DFT results

gas-phase ligand exchange between TiH3Br and AlH3 to form TiH4 and AlH2Br was studied in ωB97X-D3(BJ), where its d(Ti–H) of the new bond in the first product equals 1.69 Å, its Mayer bond order of the first product's new titanium–hydrogen bond equals 0.97, its Hirshfeld charge of Ti in the first product equals 0.57 e, its new Al–Br bond length in the second product equals 2.25 Å, its MBO of the newly formed Al–Br bond in product 2 equals 1.18 and its net charge on Al in the second product from Hirshfeld population analysis equals 0.49 e. ZrO2 (polar orthorhombic Pca2₁) doped with Y on 12.5% of the cation sublattice and charge-balanced by vacancies on 3.12% of O sites (in-plane cell vectors of the polar phase's (001) plane scaled by -2% biaxial strain, own orientation of lowest energy, one special quasi-random Zr28Y4O62 cell) was studied in r2SCAN+rVV10, where its effective CN of Y equals 6.8, its average bond distance of Y to its bonded neighbors equals 2.291 Å, its effective CN of Zr equals 6.5, its average bond distance of Zr to its bonded neighbors equals 2.132 Å, its effective CN of O equals 3.3 and its average bond distance of O to its bonded neighbors equals 2.143 Å. An O atom (bonded to 1 In and 2 Ga; 2.53 Å from the defect) at an O vacancy holding one H (charge +1; as H on metal; the missing O was bonded to 3 Ga; nearest metals Ga at 1.6 Å, Ga at 2.8 Å, Ga at 2.9 Å, In at 3.1 Å and Ga at 3.5 Å) in amorphous InGaO_x (In/Ga = 1/2) was studied in r²SCAN (remark: such values missed their lab check; a learned potential made the glass), where its nuclear quadrupole coupling constant C_Q of ¹⁷O equals 4.90 MHz and its η (EFG) equals 0.50. Within r²SCAN, Zn at the Σ3 (112)[1-10] symmetric tilt grain boundary in fcc Rh (one solute atom per 0.71 nm²) (remark: not checked against measurements) is found to have an E(solute at its as-cleaved free-surface site) − E(solute on a substitutional site in bulk Rh) of -0.56 eV.